Within r2SCAN, RhGaAl (F-43m) is found to have a formation energy of -0.60 eV per atom.

Zr12BC6N5 (P-3m1) was studied in PBEsol, where its formation energy equals -1.35 eV per atom.

Within r2SCAN+rVV10, MgScInSe4 (Imma) is found to have a formation energy of -1.35 eV per atom.

MgZn2BeTe4 (I-42m) was studied in r2SCAN+rVV10, where its formation energy equals -0.62 eV per atom.

Within r2SCAN, KCaV3O9 (P-6c2) is found to have a formation energy of -2.71 eV per atom.

ZnInGaP4H4 (I-4) was studied in HSE06, where its formation energy equals -0.24 eV per atom.

Within r2SCAN+rVV10, Li12Ag12Cu10Se3I32 (P2) is found to have a formation energy of -0.54 eV per atom.

Within BEEF-vdW, CsTh6Al7Ge2Si9 (P-6m2) is found to have a formation energy of -0.44 eV per atom.

Within r2SCAN, CaGaSiN3 (Pmc21) is found to have a formation energy of -1.17 eV per atom.

Within r2SCAN, CaPm30N30S (R-3) is found to have a formation energy of -1.69 eV per atom.

Within r2SCAN, La3GeC (Pnma) is found to have a formation energy of -0.52 eV per atom.

HgPt4Te3 (P-3m1) was studied in r2SCAN, where its formation energy equals -0.27 eV per atom.